Computed values

compound & functional & Rh-N distance (new bond, first product) [Å] & Mayer bond order of the first product's new rhodium–nitrogen bond & Rh Hirshfeld charge (first product) [e] & H-F distance (new bond, second product) [Å] & Mayer bond order of the new H-F bond in the second product \\
\hline
protonolysis reaction Rh(NH2)F5(g) + NH3(g) → Rh(NH2)2F4(g) + HF(g) & ωB97X-D3(BJ) & 1.96 & 0.74 & 0.73 & 0.93 & 0.97 \\